{"compound": "Zr-Mo-Cr compound ZrMo₂Cr", "space_group": "P2/m", "method": "DFT-PBEsol", "mean Zr-site bond distance (CN = 14) [Å]": 2.919}